Calculated properties

| formula | space group | system | functional | remark | axial ⁹¹Zr hyperfine coupling b (A∥ = a + 2b) [MHz] |
|---|---|---|---|---|---|
| monoclinic O₂Zr | P2₁/c, monoclinic | defect pair of C at the O position and Sr at the Zr position, charge +1, spin 1/2, on the O site with 3 Zr at a mean 2.09 Å, about C1 symmetry, nucleus: Zr with 6 O at 2.00 to 2.30 Å and 1 C at 2.43 Å, 2.43 Å from the atom with the most spin | r²SCAN on HSE06 geometries | this charge is never the stable one; the isotropic part lacks core polarization; in a test radical the isotropic part was over 25% off the all-electron value | -5.27 |